{"compound": "trigonal NbSSbSe", "space_group": "No. 156", "system": "wavelength: 633, thickness: 10", "method": "r2SCAN", "chroma": 4, "solar absorptance of a flat surface [%]": 46, "light transmittance τv of a layer of thickness 10 nm under daylight illumination [%]": 32, "hyperbolic bandwidth [eV]": 0.77, "reflectance contrast between polarisations at 633 nm [points]": 10}
{"compound": "hexagonal barium beryllium phosphide (BaBeP)", "space_group": "No. 187", "system": "wavelength: 800, thickness: 10", "method": "PBEsol", "chroma": 15, "solar absorptance of a flat surface [%]": 60, "light transmittance τv of a layer of thickness 10 nm under daylight illumination [%]": 50, "hyperbolic bandwidth [eV]": 0.13, "reflectance contrast between polarisations at 800 nm [points]": 16}
{"compound": "orthorhombic intermetallic Ca3PbSn2", "space_group": "No. 63", "method": "r2SCAN", "chroma": 2, "perceptual lightness L*": 75, "a* (+ red, − green)": 1, "CIE b*": -2, "smallest principal value of ħω_p [eV]": 2.34, "555 nm reflectivity [%]": 48}
{"compound": "orthorhombic CFe2SiU", "space_group": "No. 63", "system": "wavelength: 450, thickness: 10", "method": "PBEsol", "chroma": 8, "solar absorptance of a flat surface [%]": 42, "light transmittance τv of a layer of thickness 10 nm under daylight illumination [%]": 22, "hyperbolic bandwidth [eV]": 0.00, "reflectance contrast between polarisations at 450 nm [points]": 12}
{"compound": "tetragonal intermetallic LiLu2Pd3", "space_group": "No. 123", "system": "wavelength: 633, thickness: 10", "method": "PBEsol", "chroma": 9, "solar absorptance of a flat surface [%]": 38, "light transmittance τv of a layer of thickness 10 nm under daylight illumination [%]": 41, "hyperbolic bandwidth [eV]": 0.00, "reflectance contrast between polarisations at 633 nm [points]": 11, "average 400–700 nm optical absorption per particle volume for a small spherical nanoparticle in water [μm² per μm³]": 27.9}
{"compound": "orthorhombic intermetallic LiCuAl", "space_group": "No. 62", "system": "wavelength: 633, thickness: 10", "method": "r2SCAN", "chroma": 7, "solar absorptance of a flat surface [%]": 31, "light transmittance τv of a layer of thickness 10 nm under daylight illumination [%]": 28, "hyperbolic bandwidth [eV]": 0.00, "reflectance contrast between polarisations at 633 nm [points]": 16, "average 400–700 nm optical absorption per particle volume for a small spherical nanoparticle in water [μm² per μm³]": 16.0}
{"compound": "tetragonal yttrium thallium oxide (Y2Tl3O2)", "space_group": "No. 139", "system": "wavelength: 633, thickness: 10", "method": "r2SCAN+rVV10", "chroma": 7, "solar absorptance of a flat surface [%]": 37, "light transmittance τv of a layer of thickness 10 nm under daylight illumination [%]": 34, "hyperbolic bandwidth [eV]": 0.75, "reflectance contrast between polarisations at 633 nm [points]": 29}
{"compound": "hexagonal intermetallic SrPtCd", "space_group": "No. 189", "system": "wavelength: 633, thickness: 10", "method": "r2SCAN", "chroma": 16, "solar absorptance of a flat surface [%]": 41, "light transmittance τv of a layer of thickness 10 nm under daylight illumination [%]": 37, "hyperbolic bandwidth [eV]": 0.00, "reflectance contrast between polarisations at 633 nm [points]": 19}
{"compound": "trigonal magnesium tantalum cadmium carbide (Mg6Ta2CdC)", "space_group": "No. 164", "system": "wavelength: 532, thickness: 10", "method": "PBEsol", "chroma": 4, "solar absorptance of a flat surface [%]": 21, "luminous transmittance T_lum at a film thickness of 10 nm [%]": 24, "hyperbolic bandwidth [eV]": 0.00}
{"compound": "tetragonal intermetallic TiTa7", "space_group": "No. 139", "system": "wavelength: 633, thickness: 10", "method": "r2SCAN", "chroma": 13, "solar absorptance of a flat surface [%]": 32, "luminous transmittance T_lum at a film thickness of 10 nm [%]": 46, "hyperbolic bandwidth [eV]": 0.00}
{"compound": "tetragonal scandium titanium rhodium phosphide (ScTiRh5P2)", "space_group": "No. 123", "system": "wavelength: 350, thickness: 10", "method": "r2SCAN", "chroma": 1, "solar absorptance of a flat surface [%]": 40, "light transmittance τv of a layer of thickness 10 nm under daylight illumination [%]": 13, "hyperbolic bandwidth [eV]": 0.00, "reflectance contrast between polarisations at 350 nm [points]": 6}
{"compound": "monoclinic tantalum telluride (TaTe3)", "space_group": "No. 11", "system": "wavelength: 633, thickness: 10", "method": "r2SCAN", "chroma": 2, "solar absorptance of a flat surface [%]": 53, "luminous transmittance T_lum at a film thickness of 10 nm [%]": 33, "hyperbolic bandwidth [eV]": 0.24}
{"compound": "orthorhombic scandium rhenium carbide (Sc3ReC4)", "space_group": "No. 71", "system": "wavelength: 633, thickness: 10", "method": "PBE", "chroma": 6, "solar absorptance of a flat surface [%]": 52, "luminous transmittance T_lum at a film thickness of 10 nm [%]": 27, "hyperbolic bandwidth [eV]": 0.00}
{"compound": "SrRh4Zn6", "space_group": "P-6m2", "system": "wavelength: 633, thickness: 10", "method": "PBEsol", "chroma": 6, "solar absorptance of a flat surface [%]": 34, "light transmittance τv of a layer of thickness 10 nm under daylight illumination [%]": 28, "hyperbolic bandwidth [eV]": 0.00, "reflectance contrast between polarisations at 633 nm [points]": 1, "average 400–700 nm optical absorption per particle volume for a small spherical nanoparticle in water [μm² per μm³]": 19.8}
{"compound": "AlB2-type TiB2", "space_group": "P6/mmm", "system": "wavelength: 633, thickness: 10", "method": "r2SCAN", "chroma": 5, "solar absorptance of a flat surface [%]": 42, "light transmittance τv of a layer of thickness 10 nm under daylight illumination [%]": 21, "hyperbolic bandwidth [eV]": 0.00, "reflectance contrast between polarisations at 633 nm [points]": 0}
{"compound": "hexagonal intermetallic LuPdPb", "space_group": "No. 189", "system": "wavelength: 633, thickness: 10", "method": "PBE", "chroma": 4, "solar absorptance of a flat surface [%]": 41, "light transmittance τv of a layer of thickness 10 nm under daylight illumination [%]": 24, "hyperbolic bandwidth [eV]": 0.00, "reflectance contrast between polarisations at 633 nm [points]": 6}
{"compound": "tetragonal intermetallic Y2Mg2Ru", "space_group": "No. 139", "system": "wavelength: 633, thickness: 10", "method": "r2SCAN", "chroma": 2, "solar absorptance of a flat surface [%]": 39, "luminous transmittance T_lum at a film thickness of 10 nm [%]": 24, "hyperbolic bandwidth [eV]": 0.00}
{"compound": "hexagonal barium platinum phosphide (BaPtP)", "space_group": "No. 187", "system": "wavelength: 633, thickness: 10", "method": "PBEsol", "chroma": 26, "solar absorptance of a flat surface [%]": 47, "light transmittance τv of a layer of thickness 10 nm under daylight illumination [%]": 57, "hyperbolic bandwidth [eV]": 0.61, "reflectance contrast between polarisations at 633 nm [points]": 46}
{"compound": "Pd3Ga", "space_group": "Pm-3m", "system": "wavelength: 633, thickness: 10", "method": "r2SCAN", "chroma": 3, "solar absorptance of a flat surface [%]": 38, "light transmittance τv of a layer of thickness 10 nm under daylight illumination [%]": 13, "hyperbolic bandwidth [eV]": 0.00, "reflectance contrast between polarisations at 633 nm [points]": 0, "average 400–700 nm optical absorption per particle volume for a small spherical nanoparticle in water [μm² per μm³]": 11.9}
{"compound": "orthorhombic intermetallic BaPtGa", "space_group": "No. 62", "system": "wavelength: 633, thickness: 10", "method": "PBE", "chroma": 5, "solar absorptance of a flat surface [%]": 43, "luminous transmittance T_lum at a film thickness of 10 nm [%]": 32, "hyperbolic bandwidth [eV]": 0.00}
{"compound": "tetragonal intermetallic MgPt4Al4", "space_group": "No. 83", "system": "wavelength: 633, thickness: 10", "method": "PBE", "chroma": 2, "solar absorptance of a flat surface [%]": 40, "luminous transmittance T_lum at a film thickness of 10 nm [%]": 37, "hyperbolic bandwidth [eV]": 0.00}
{"compound": "monoclinic AcGeTe6", "space_group": "No. 8", "system": "wavelength: 633, thickness: 10", "method": "r2SCAN+D4", "chroma": 7, "solar absorptance of a flat surface [%]": 39, "light transmittance τv of a layer of thickness 10 nm under daylight illumination [%]": 51, "hyperbolic bandwidth [eV]": 1.02, "reflectance contrast between polarisations at 633 nm [points]": 51}
{"compound": "cubic intermetallic LuScPd2", "space_group": "No. 225", "system": "wavelength: 633, thickness: 10", "method": "PBEsol", "chroma": 21, "solar absorptance of a flat surface [%]": 38, "light transmittance τv of a layer of thickness 10 nm under daylight illumination [%]": 51, "hyperbolic bandwidth [eV]": 0.00, "reflectance contrast between polarisations at 633 nm [points]": 0, "average 400–700 nm optical absorption per particle volume for a small spherical nanoparticle in water [μm² per μm³]": 32.2}
{"compound": "orthorhombic zirconium aluminum antimonide (ZrAlSb)", "space_group": "No. 62", "system": "wavelength: 633, thickness: 10", "method": "PBEsol", "chroma": 4, "solar absorptance of a flat surface [%]": 44, "luminous transmittance T_lum at a film thickness of 10 nm [%]": 19, "hyperbolic bandwidth [eV]": 0.00}